{"formula": "Sr6PtAs2N", "sg": "P2_1/c, monoclinic", "xc": "r2SCAN+rVV10", "mean Bader basin volume (Sr) [Å³]": 21.7, "mean Bader basin volume (Pt) [Å³]": 44.4, "mean Bader basin volume (As) [Å³]": 48.3, "mean Bader basin volume (N) [Å³]": 23.1}
{"formula": "CaCoAs", "sg": "P4/nmm, tetragonal", "xc": "r2SCAN meta-GGA", "gap slope with pressure [meV/GPa]": -14.3, "computed gap slope with log volume [eV]": 0.93, "computed least direct gap slope with log volume [eV]": 0.87, "log moment slope with log volume": 0.47, "hydrostatic bulk modulus [GPa]": 64.9}
{"formula": "Ta10Nb", "sg": "C2/m, monoclinic", "xc": "r2SCAN meta-GGA", "elastic constant (C46) [GPa]": -0.2}
{"formula": "LiWMoO3(PO4)2", "sg": "Cm, monoclinic", "xc": "r2SCAN+U", "volume [Å³/atom]": 12.3}
{"formula": "NiCoTe2", "sg": "P-4m2, tetragonal", "xc": "r2SCAN+rVV10", "nearest neighbours (Co–Te) [Å]": 2.50, "nearest neighbours (Ni–Te) [Å]": 2.50}
{"formula": "CsCoUSe3", "sg": "P2_1/m, monoclinic", "xc": "r2SCAN+rVV10", "states at Fermi level with spin-orbit coupling [per eV per atom]": 0.33}
{"formula": "SrYAl3O7", "sg": "Cmm2, orthorhombic", "xc": "r2SCAN meta-GGA", "electron density of states mass [m_e]": 0.48, "effective density of conduction states at 300 K [per cm³]": 8.2e+18, "distance to the next conduction band [eV]": 0.96, "hole mass [m_e]": 5.9, "hole density of states mass [m_e]": 8.0, "effective density of valence states at 300 K [per cm³]": 5.6e+20}
{"formula": "Hf2TiPd4Sb4", "sg": "I-42m, tetragonal", "xc": "r2SCAN meta-GGA", "computed least direct gap with spin-orbit coupling [eV]": 0.84}
{"formula": "La2Co2Si2C", "sg": "C2/m, monoclinic", "xc": "HSE06 hybrid DFT", "computed band gap [eV]": 0.00}
{"formula": "MgRhCu", "sg": "Imma, orthorhombic", "xc": "r2SCAN meta-GGA", "permittivity at 633 nm (ε1)": -7.5, "permittivity at 633 nm (ε2)": 18}
{"formula": "Ba5SrAs4", "sg": "Immm", "xc": "r2SCAN+rVV10", "interband ε2 (3 eV)": 7.9, "interband ε2 (5 eV)": 5.4}
{"formula": "ZnCr3(SO4)6", "sg": "R3, rhombohedral", "xc": "r2SCAN+U", "volume [Å³/atom]": 12.5}
{"formula": "CoFe3Cr2(PO4)6", "sg": "R3, rhombohedral", "xc": "r2SCAN+U", "computed band gap [eV]": 1.69}
{"formula": "PdAs2F8", "sg": "C2/m, monoclinic", "xc": "r2SCAN+rVV10", "mean electron mass [m_e]": 1.70}
{"formula": "Ba2MgPt4Sb3", "sg": "P-4m2, tetragonal", "xc": "r2SCAN meta-GGA", "resistivity times mean free path along worst axis [×10⁻¹⁶ Ω m²]": 33.8}
{"formula": "LiAg2AsO4", "sg": "I-4, tetragonal", "xc": "r2SCAN meta-GGA", "volume [Å³/atom]": 13.2}
{"formula": "Ca3Ni2Al2", "sg": "Pbcm, orthorhombic", "xc": "r2SCAN meta-GGA", "computed band gap [eV]": 0.00}
{"formula": "Na2CrBr4", "sg": "C2/m, monoclinic", "xc": "r2SCAN+U+rVV10", "electrons per atom (filled shells, Cr 3d)": 4.6, "band centre from the valence band top (filled shells, Cr 3d) [eV]": -1.73, "electrons per atom (filled shells, Br 4p)": 5.6, "band centre from the valence band top (filled shells, Br 4p) [eV]": -2.95}
{"formula": "LaNiRhZn", "sg": "R3m", "xc": "r2SCAN meta-GGA", "nearest neighbours (Ni–Zn) [Å]": 2.51, "nearest neighbours (Rh–Zn) [Å]": 2.53, "nearest neighbours (La–Ni) [Å]": 2.71}
{"formula": "LiMoO2(PO4)", "sg": "P2_1/c, monoclinic", "xc": "r2SCAN meta-GGA", "energy above hull [meV/atom]": 0.0, "cohesive energy [eV/atom]": 5.37, "density [g/cm³]": 3.40}
{"formula": "LaAgAl2Si", "sg": "I4mm", "xc": "r2SCAN meta-GGA", "wavelength (dip in reflectance) [nm]": 520, "reflectance (dip in reflectance) [%]": 51}
{"formula": "Rb3LaCe2Se6", "sg": "C2/m, monoclinic", "xc": "r2SCAN+rVV10 shifted to the HSE06 gap", "refractive index at long wavelengths": 2.05, "electronic permittivity": 4.19, "refractive index at 589 nm": 2.11, "birefringence at long wavelengths": 0.093, "birefringence at 589 nm": 0.109, "Abbe number": 24}
{"formula": "Ru3Pt", "sg": "P-6m2, hexagonal", "xc": "r2SCAN meta-GGA", "elastic constant (C11) [GPa]": 560, "elastic constant (C12) [GPa]": 197, "elastic constant (C13) [GPa]": 193, "elastic constant (C33) [GPa]": 543, "elastic constant (C44) [GPa]": 111}
{"formula": "LaV4Fe8", "sg": "I4/mmm, tetragonal", "xc": "r2SCAN meta-GGA", "energy of formation [eV/atom]": 0.02}